Calculated properties

crystal	symmetry	theory	result
Cu3Ni2Ti3	P-62m	r²SCAN	n(Ti 3d) per atom summed over filled states 3.0; centroid of the occupied Ti 3d PDOS (EF = 0) -2.26 eV; n(Ni 3d) per atom summed over filled states 8.8; centroid of the occupied Ni 3d PDOS (EF = 0) -2.85 eV; n(Cu 3d) per atom summed over filled states 9.7; centroid of the occupied Cu 3d PDOS (EF = 0) -3.29 eV
LiFrCO3	P21/c	r²SCAN	shortest C–O distance 1.28 Å; shortest Li–O distance 1.97 Å; shortest Fr–O distance 3.12 Å
AuNiMn4N2	P-6m2	r²SCAN	Bader partial charge averaged over Mn sites 1.08 e; Bader partial charge averaged over Ni sites -0.52 e; Bader partial charge averaged over Au sites -0.67 e; Bader partial charge averaged over N sites -1.56 e
Pu3ScRb4S8	R-3m	r2SCAN+rVV10 shifted to the HSE06 gap	refractive index perpendicular to the c axis at 589 nm 2.76; refractive index for 589 nm light polarised parallel to the c-axis 2.20
Ir2Ni5W2	P-1	r²SCAN	shortest W–Ni distance 2.50 Å; shortest Ni–Ir distance 2.52 Å
Sc2Ba3O5Te	P4/mmm	r²SCAN	electron effective mass in the ab plane 0.82 m₀; electron effective mass along c 0.40 m₀
CuS2O6F2	P-1	r2SCAN+rVV10 shifted to the HSE06 gap	direct absorption onset at α = 1 μm⁻¹ 4.18 eV; calculated absorption edge offset above Eg 0.02 eV; direct absorption onset at α = 10 μm⁻¹ 5.04 eV; absorption coefficient at 589 nm from direct transitions 0.00 per μm; maximum theoretical PV efficiency for a 0.5-micrometer-thick absorber (direct absorption only) 0.0 %
Ti2Cr2La2CaO12	C2	r2SCAN+U	conduction-band effective mass at 18° from the c axis 0.55 m₀; conduction-band effective mass 18° off the bc-plane normal 0.61 m₀